DFT results

- amorphous SiO2 with 4.1 OH/nm², reaction O-H* + Ru(tmm)(CO)3 → O-Ru(CO)3(tmm·H)* (Ru(tmm)(CO)3 = tricarbonyl(trimethylenemethane)ruthenium) at a full inhibitor layer of (dimethylamino)dimethyl(octyl)silane (bound by SiMe2(nOct)(NMe2) + H* → SiC10H23* + C2H7N; 2.8 per nm²), less one molecule per cell,, in-plane cell area 1.45 nm², pressure of the gas 10 Pa: transition-state theory on ωB97M-V//r²SCAN+rVV10 (remark: not checked against measurements; one patch of a glass that a learned potential made; the reference layer relaxed to a lower form; the slab has a lower form; with estimated vibrations) Arrhenius Ea of the reaction from the adsorbed state at 250 °C 1.62 eV, decadic logarithm of the rate coefficient in s⁻¹ for reaction out of the adsorbed state at 250 °C -3.6, base-10 logarithm of the reverse rate coefficient in s⁻¹ at 250 °C -0.2, log10 of the forward rate per site in s⁻¹ at 250 °C, ignoring the reverse reaction -10.6